DFT results

We ran ωB97M-V/C-PCM//B3LYP-D4 on the aqueous cleavage of the Ge-H bond of Ge(GeH3)2(OH)-H (a cluster model of germanium) by HF2⁻ (3 further explicit waters, etchant at 1 mol/L, associative path) (remark: this method missed its lab check) and found that its ΔG of the reactant complex vs. separated reactants (25 °C) is 27.8 kJ/mol, its free energy of the adduct intermediate relative to the isolated reactants at 25 °C is 37.3 kJ/mol, its ΔG(separated reactants → TS2) for Ge–H bond cleavage with transfer of H at 25 °C is 120.0 kJ/mol and its product-complex free energy at 25 °C, referenced to the free reactants is 10.0 kJ/mol.

We ran HSE06 on r2SCAN+rVV10 geometries on titanium-doped Hf0.5Zr0.5O2, monoclinic P21/c polymorph, 6.25% cation-site doping (clamped to the polar phase's (111) plane at 0% biaxial strain, in its own lowest orientation, one quasi-random Hf15Zr15Ti2O64 cell) (remark: not checked against measurements; the monoclinic phase is strongly distorted) and found that its calculated energy band gap (counting any defect levels) is 5.01 eV.